Computed values

crystal	system	theory	remark	result
3C-silicon carbide	vacancy on the Si sublattice, charge state +2, free-carrier scattering neglected, defect concentration 1 × 10²⁰ cm⁻³	HSE06 (partly with r2SCAN force constants) + T-matrix and Boltzmann transport	the same calculation in r2SCAN missed its lab check on dopants that give free carriers; the defect's scattering is probably a little low; the change in the bonds probably reaches beyond the atoms calculated; rough, as its electronic state depends on the k-points; a lower structure may have been missed; this charge state may not be the stable one	avg. phonon-defect relaxation rate 1/τ_def (f = 2 THz) 1.3 ns⁻¹; avg. phonon-defect relaxation rate 1/τ_def (f = 3 THz) 7.6 ns⁻¹; avg. phonon-defect relaxation rate 1/τ_def (f = 4 THz) 28 ns⁻¹; avg. phonon-defect relaxation rate 1/τ_def (f = 6 THz) 180 ns⁻¹; avg. phonon-defect relaxation rate 1/τ_def (f = 8 THz) 220 ns⁻¹; avg. phonon-defect relaxation rate 1/τ_def (f = 12 THz) 130 ns⁻¹
zincblende indium phosphide	Pb on the In site, charge state +1, free-carrier scattering neglected, defect concentration 1 × 10²⁰ cm⁻³	r2SCAN + T-matrix and Boltzmann transport	this method missed its lab check on dopants that give free carriers; the defect's scattering is probably a little low	avg. phonon-defect relaxation rate 1/τ_def (f = 0.5 THz) 0.038 ns⁻¹; avg. phonon-defect relaxation rate 1/τ_def (f = 1 THz) 1.1 ns⁻¹; avg. phonon-defect relaxation rate 1/τ_def (f = 1.5 THz) 28 ns⁻¹; avg. phonon-defect relaxation rate 1/τ_def (f = 2 THz) 36 ns⁻¹; avg. phonon-defect relaxation rate 1/τ_def (f = 3 THz) 15 ns⁻¹